Calculations on TiGeSi2O8 in P-4m2, #115 with r²SCAN+rVV10 yield a ρ of 3.61 g/cc and an E_coh per atom of 6.03 eV per atom.
With r2SCAN, we obtain for NaCaVO4 in Cmcm, #63 a formation enthalpy of -2.8 eV per atom.
As measured, Li2BaSiSe4 (I-42m) has a band gap of 2.47 eV (tetragonal). Calculations on Li2BaSiSe4 in I-42m, #121 with HSE06 yield a computed bandgap energy of 2.8 eV.
Calculations on the D022 NbAl3(112) surface with PET-MAD yield an E_TS for H2 dissociation (relaxed and evaluated with an ML potential) of -0.56 eV, a ΔE_ads of undissociated H2 (relaxed and computed with an ML potential) of -0.78 eV and a H2 dissociation final-state energy E_FS (adjacent fragments, ML potential energies and geometries) of -1.16 eV.
Calculations on orthorhombic NaTaO3 in Pnma with r2SCAN yield an energy gain upon hole self-trapping of 0.58 eV and an energy of the self-trapped hole level above the valence band maximum of 1.80 eV.
With r²SCAN+rVV10, we obtain for TlYS2 in R-3m, #166 a V/N of 26 Å³ per atom.
Calculations on Ir3P2 in P4/nmm, #129 with r2SCAN yield a computed bandgap energy of 0.0 eV.
With VASP (PBEsol with hybrid band edges), we obtain for Si, doped with 10^16.5 cm⁻³ Ga, grown at 1100 °C a log10 of the hole concentration in cm⁻³ of 16.49 and a log10 of the compensating charge density in e/cm³ of 12.23.
Calculations on ScPtGa in Pnma, #62 with r2SCAN yield a net magnetization of 0.0 Bohr magnetons per atom.
With r2SCAN, we obtain for AlOCl in Pmmn an ion-clamped dielectric constant (r²SCAN) of 2.93.
With r²SCAN, against HSE06's band edges, we obtain for interstitial H in Cu2RhIrO4 in R-3m a donor ionisation energy (E_C − E_D) of 1.81 eV and a depth of the defect's deepest level from the nearer band edge of 0.32 eV.
Calculations on the (10-10) surface of CsLi2Pt3 in P6/mmm with PBE yield an E_vac − E_F of 2.5 eV.
Calculations on Mo3S6I2 in P-62m, #189 with DD-r²SCANH with spin-orbit coupling yield an E_g^dir − E_g (DD-r2SCANH) of 0.00 eV.
Calculations on Ruddlesden-Popper Sr2HfO4 in I4/mmm, #139 with HSE06 yield a HSE06 bulk modulus of 132 GPa, a G_HSE06 of 77 GPa and a Young's modulus calculated with HSE06 of 193 GPa.
With r2SCAN, we obtain for BaSr2S3 in I4/mmm a V/N of 30 Å³ per atom.
With r²SCAN+rVV10, we obtain for the BaRuP(001) surface in P4/nmm, #129 an E_surf of 0.4 J/m^2.
Calculations on MgCuSi in P4/nmm with r2SCAN yield a net magnetization of 0.0 Bohr magnetons per atom.
With r2SCAN, we obtain for Zr3Pd4 in R-3, #148 a V/N of 18 Å³ per atom.
With r2SCAN, we obtain for La(OH)2Cl in P21/m, #11 a ρ of 4.30 g/cc, a formation energy with respect to competing phases of -43 meV/atom and an E_coh per atom of 4.92 eV per atom.
With r²SCAN+rVV10, we obtain for the CsKCu4Si2(0001) surface in P63/mmc, #194 an E_surf of 0.4 J/m^2.
As measured, ZnS (phase not stated) has a formation enthalpy of -202.9 kJ/mol (298 K). Calculations on ZnS in P4/nmm with r²SCAN+rVV10 yield a formation enthalpy of -0.7 eV per atom.
With r2SCAN, we obtain for Ni13Bi3As12 in R-3m, #166 a V/N of 16 Å³ per atom.
With PBEsol, we obtain for Ti on nitride planes Al·Al·Ga·Al·Ga·Al·Al·Al on GaN at −2.1% strain, In in channel plane 2 (remark: planes in order from the GaN) a mean barrier height ⟨Φ_B⟩ of 1.19 eV, a minimum nitride-plane buckling of 0.59 angstrom and a 2DEG depth z_2DEG of 3.51 angstrom.
Calculations on Al2O3: α-Al2O3 with 1 Hf added, and 1 Al and 2 O removed, in charge state +1, structure 336498 with our DFT code (PBEsol) yield an E − E_start of 0.33 eV.
Calculations on HgSb2O6 in P-31m with r2SCAN yield a computed bandgap energy of 1.2 eV.
With HSE06, we obtain for Cs3Tl2Cl9 in P-3m1, #164 a computed E_g^dir of 1.86 eV.
With the Bethe-Salpeter equation (on r²SCAN's bands), we obtain for CsCdCl3 in P63/mmc, #194 a BSE-calculated electron–hole binding energy of the lowest-lying spin-singlet exciton of 0.858 eV, an E(first bright exciton) − E(S_1) of 459 meV, an energy difference ΔE between the first non-dark singlet state and the lowest singlet state of 459 meV, a total oscillator strength density of the lowest-lying bright exciton of 2.72 per nm³, an oscillator strength f of the lowest-energy bright exciton, maximized over light polarization of 4.1 per nm³ and a singlet–triplet exchange splitting of the lowest exciton of 376.0 meV.
Calculations on CaIrSi3 in I4mm with r2SCAN yield a V/N of 17 Å³ per atom.
With PBE, we obtain for H–Si–Si(O)–OH dimers at +0.5% strain a sum of the strain and steric energies of 0.73 eV per dimer and an ionisation energy I of 5.11 eV.
With r2SCAN, we obtain for Pd2CuAg5 in P4/mmm, #123 an elastic shear modulus of 35 GPa and an E-modulus of 95 GPa.
With r²SCAN+rVV10, we obtain for Tl3ICl2 in P4/mmm a formation enthalpy of -1.0 eV per atom.
With r2SCAN, we obtain for ThUGa3Al3 in P-6m2, #187 a highest magnetic moment on any atom of 2.48 μB, a magnetization of 0.00 T and a Fermi-level spin polarization magnitude of 0.0 %.